First-principles data

Compound & Symmetry & System & Theory & Remark & Result \\
\hline
NaCl-type tin monophosphide & - & - & DFT (r2SCAN) & doubtful & D(E) averaged from about 0.4 eV below to about 0.4 eV above EF 0.291 states/eV per atom \\
WMoN2 & Pmc21 & Ti substituting for Mo, 1 in 8 & DFT (r2SCAN) & - & D(E) averaged from about 0.4 eV below to about 0.4 eV above EF 0.374 states/eV per atom \\
Hf1 N2 Ti1 & P3m1, no. 156 & - & DFT-PBE & - & D(E) averaged from about 0.4 eV below to about 0.4 eV above EF 0.367 states/eV per atom \\
Cd1 Li6 Zn1 & R-3m, no. 166 & substitutional Cu on the Li site (next to 1 Cd, 10 Li and 3 Zn), site fraction 1/24 & LAK & - & D(E) averaged from about 0.4 eV below to about 0.4 eV above EF 0.372 states/eV per atom \\
C1 Si7 & P-43m, no. 215 & neutral C vacancy, supercell size: 32 atoms & DFT-PBE & - & D(E) averaged from about 0.4 eV below to about 0.4 eV above EF 0.258 states/eV per atom \\
Cu3Pt & Pm-3m & Au substituting for Cu, 1 in 24 & DFT-PBE & - & D(E) averaged from about 0.4 eV below to about 0.4 eV above EF 0.407 states/eV per atom \\
Ag1 Ir1 & P-6m2, no. 187 & - & DFT-PBE & - & D(E) averaged from about 0.4 eV below to about 0.4 eV above EF 1.039 states/eV per atom \\
yttrium nickel borocarbide (YNi2B2C) & I4/mmm, no. 139 & substitutional Mn on the Ni site, 25% Mn substitution & MS2 & - & D(E) averaged from about 0.4 eV below to about 0.4 eV above EF 0.372 states/eV per atom; spin polarization around the Fermi energy -24.88 %; net spin magnetization integrated over the cell 1.472 Bohr magnetons; largest single-site spin moment (m_max) 1.789 Bohr magnetons \\